Calculations on the band of the antisymmetric deformation of CH3 bonded to O (6 modes per cell) at the reacting site before the step O-Hf(OMe)3* + H2S → O-Hf(OMe)2(SH)* + MeOH (earlier: Hf(OMe)4 monomer binds at O-H and loses OMe as MeOH) on α-cristobalite SiO$_2$(101) surface with 4.9 single silanol groups per nm² (1.6 nm² cell) with rev-vdW-DF2 (remark: not checked against measurements) yield a per-cell infrared absorption intensity for light polarized normal to the surface of 8.4 km/mol.
Calculations on the band of the skeletal bend at CH bonded to two C and Ru (the lower in wavenumber of 2 such; 2 modes per cell) at the reacting site after the step RuCp2 → Ru(C5H5)* + C5H5* on W(110) (clean) (1.1 nm² cell) with r²SCAN+rVV10 (remark: not checked against measurements; the product may have lower forms) yield a per-cell infrared absorption intensity for light polarized normal to the surface of 0.1 km/mol.